Computed values

r2SCAN+rVV10 predicts that the band of the Si-O stretch of O bonded to Ru and Si (one mode per cell) at the reacting site before the step O-Ru(EtCp)* + N2H4 → O-Ru(NHNH2)* + EtCpH (earlier: Ru(EtCp)(dmpd) binds at O-H and loses dmpd as Hdmpd; dmpd = 2,4-dimethylpentadienyl) on alpha-cristobalite SiO$_{2}$ (101) surface carrying 4.9 × 10¹⁴ single silanols/cm² (computational cell 1.6 nm² in area) (remark: such values missed their lab check in r2SCAN+rVV10) has a harmonic wavenumber of 1017 cm^-1 and a harmonic freq. (deuterated, H → D) of 1015 cm^-1.